O vacancy with added Cl near the amorphous SiO₂/amorphous InGaZnO₄ interface (model 2), 2.3 Å deep in a-InGaZnO₄, measured from interface 1
functional: r2SCAN
remark: one site in one model; not checked against measurements
Eb(Cl) at constant q = +1 (vs. free Cl atom, Eb > 0 means bound): 3.86 eV

O-deficient site (V_O) with added Cl close to the a-HfO₂/a-In₂O₃ interface, 6.5 Å deep in a-In₂O₃, measured from interface 1
functional: r2SCAN
remark: one site in one model; a lower structure may be missing; not checked against measurements
energy released on binding a free Cl atom, with the Fermi level at the valence-band maximum of amorphous In₂O₃: 2.42 eV
binding energy of Cl relative to a free Cl atom (positive if bound), Fermi level at midgap of amorphous In₂O₃: 2.98 eV
Eb(Cl) at EF = EC of a-In₂O₃ (vs. free Cl atom, Eb > 0 means bound): 3.54 eV

O-deficient site (V_O) with added Cl close to the a-Al₂O₃/a-InGaZnO₄ interface, 0.6 Å deep in a-Al₂O₃, measured from interface 1
functional: r2SCAN
remark: one site in one model; a lower structure may be missing; not checked against measurements
energy released on binding a free Cl atom, with the Fermi level at the valence-band maximum of amorphous InGaZnO₄: 0.41 eV
binding energy of Cl relative to a free Cl atom (positive if bound), Fermi level at midgap of amorphous InGaZnO₄: 1.16 eV
Eb(Cl) at EF = EC of a-InGaZnO₄ (vs. free Cl atom, Eb > 0 means bound): 1.92 eV

an O vacancy with added Cl near the interface of amorphous Al2O3 on bixbyite In2O3(001), 0.0 Å into the bixbyite In2O3 from interface 1
functional: HISS
remark: one site in one model; includes a wider rearrangement of the stack; not checked against measurements
Eb(Cl) at constant q = +1 (vs. free Cl atom, Eb > 0 means bound): 5.55 eV
energy released on capturing an isolated chlorine atom from vacuum (EF − EV = 0 in bixbyite In₂O₃): 2.27 eV
Eb vs. free Cl atom (EF = Ev + Eg/2 in bixbyite In₂O₃, > 0 if bound): 4.04 eV
Eb vs. free Cl atom (EF = Ec of bixbyite In₂O₃, > 0 if bound): 4.55 eV